Computed values

## amorphous phase of In-Ga-Zn-O with 1:3:6 cation stoichiometry, Zn atom (bonded to 4 O; 2.03 Å from the defect) at an O vacancy (charge +2; the missing O was bonded to 1 Ga and 3 Zn; nearest metals Zn at 2.0 Å, Zn at 2.1 Å, Zn at 2.1 Å, Ga at 2.5 Å and Zn at 3.2 Å)
r2SCAN results
remark: such values missed their lab check; a learned potential made the glass
quadrupole coupling C_Q of ⁶⁷Zn: 20.2 MHz
field-gradient asymmetry η: 0.32

## amorphous Ga-Zn oxide (Ga:Zn = 1:2), Zn atom (bonded to 4 O; 3.55 Å from the defect) at an O vacancy holding two H (charge +2; as one H on metal and a hydroxyl; the missing O was bonded to 1 Ga and 3 Zn; nearest metals Zn at 1.7 Å, Zn at 2.0 Å, Zn at 2.9 Å, Ga at 3.0 Å and Zn at 3.1 Å)
HSE06 on r2SCAN geometries results
remark: such values missed their lab check; a learned potential made the glass; includes a lasting rearrangement of the glass
quadrupole coupling C_Q of ⁶⁷Zn: -44.7 MHz

## amorphous In-Zn oxide (In:Zn = 1:5), Zn atom (neighbours O at 1.97, 1.98 and 2.01 Å; H at 1.64 Å; nearest metal Zn at 2.93 Å; 1.64 Å from the defect) at an O vacancy holding one H (charge -1; as H on metal; the missing O was bonded to 2 In and 2 Zn; nearest metals Zn at 1.8 Å, Zn at 2.0 Å, In at 2.3 Å, In at 2.7 Å and Zn at 3.4 Å)
r2SCAN results
remark: such values missed their lab check; a learned potential made the glass; it may ionize in a larger cell; metals trap two of the electrons, and in HSE06 such forms are almost never as stable as charge +1
quadrupole coupling C_Q of ⁶⁷Zn: -8.6 MHz
field-gradient asymmetry η: 0.34

## amorphous phase of In-Ga-Zn-O with 2:1:3 cation stoichiometry, Zn atom (bonded to 4 O at 1.90 to 2.02 Å) (the higher in coupling of 2 such), defect-free, quenched sample 3
HSE06 on r2SCAN geometries results
remark: such values missed their lab check; a learned potential made the glass
quadrupole coupling C_Q of ⁶⁷Zn: 14.7 MHz

## a-GaZnO (Ga:Zn = 1:1), Zn atom (bonded to 5 O; 2.96 Å from the defect) at interstitial H (charge -1; as a hydroxyl; nearest metals Zn at 2.4 Å, Zn at 2.5 Å, Ga at 2.6 Å, Ga at 2.8 Å and Zn at 3.0 Å)
HSE06 on r2SCAN geometries results
remark: such values missed their lab check; a learned potential made the glass; metals trap two of the electrons; includes a lasting rearrangement of the glass; the sign means little, as η is near 1
quadrupole coupling C_Q of ⁶⁷Zn: -17.5 MHz

## a-GaZnO (Ga:Zn = 1:5), Zn atom (bonded to 4 O; to 5 O without the defect; 2.28 Å from the defect) at an O vacancy holding one H (charge -1; as H on metal; the missing O was bonded to 1 Ga and 3 Zn; nearest metals Ga at 1.7 Å, Zn at 1.8 Å, Zn at 2.3 Å, Zn at 2.6 Å and Zn at 3.1 Å)
r2SCAN results
remark: such values missed their lab check; a learned potential made the glass; it may ionize in a larger cell; metals trap two of the electrons, and in HSE06 such forms are almost never as stable as charge +1
quadrupole coupling C_Q of ⁶⁷Zn: 22.7 MHz
field-gradient asymmetry η: 0.45